Computed values

Within GGA-PBEsol, orthorhombic ordered Mg0.75Zn0.25O (No. 47) (uniaxial ε_[100] = -3%, ε⊥ = 0) is found to have a lowest ω_opt(Γ) (< 0 if imaginary) of 162.9 cm^-1 and a direction-averaged optical dielectric constant of 3.574.
Within GGA-PBEsol, L12 ScIn3 (-1.2% axial strain in the [111] direction) is found to have a theoretical band gap of 0.00 eV.
Within GGA-PBEsol, cubic Ba2PbSnO6 (No. 225) (pressurized to 6 GPa) (remark: without LO-TO splitting) is found to have a maximum zone-center phonon frequency (no LO-TO splitting) of 754 cm^-1.
Within r²SCAN, Cd2Cr2O5 (Ima2) is found to have a highest spin magnetic moment among all atomic sites of 2.920 μ_B.
rhombohedral NaLiClBr (No. 160) (-2.25% axial strain in the [0001] direction) was studied in GGA-PBE, where its electron effective mass m* equals 0.39 m0.
B2 LuAu (Pm-3m) was studied in PET-MAD-S 1.6 (machine-learned potential) (remark: without LO-TO splitting), where its maximum zone-center phonon frequency (no LO-TO splitting) equals 85 cm^-1.
trigonal Al2NP (No. 156) was studied in PBE+D3(BJ), where its mean atomic volume equals 13.5 Å³ per atom.
Within r²SCAN, orthorhombic AuAg2In2 (No. 41) (pressurized to 4 GPa) is found to have a d_max from Ag to its first coordination shell of 3.142 Å and a relative change in volume ΔV/V0 of -4.821 %.
trigonal W3MoS4Se4 (No. 156) (-3% (0001) biaxial strain) was studied in GGA-PBEsol (remark: doubtful), where its hole effective mass mh* harmonically averaged over directions equals 0.768 m0.
hexagonal LuAP (No. 194) (-0.5% (10-10) biaxial strain) was studied in r²SCAN, where its mean atomic volume equals 11.3 Å³ per atom.
monoclinic AuTeI (No. 14) (-1.5% (010) biaxial strain) was studied in revPBE+D3(BJ) (remark: doubtful: it includes the strain energy of another functional's geometry), where its ΔE vs. the undeformed cell equals -1.013 meV/atom.
Within GGA-PBE, hexagonal Co6TaGeSi (No. 174) (spin-unpolarized) is found to have a N(E) within ~0.2 eV of EF of 1.243 states/eV per atom.